DFT (r2SCAN) predicts that the (001) surface of EuH₂ (Pnma) (13.8 Å slab) has an electron affinity of 1.7 eV.
HSE06+D3 predicts that a 2D sheet of MoSeTe (Pnnm) (2 ML) has an electron affinity of 3.7 eV.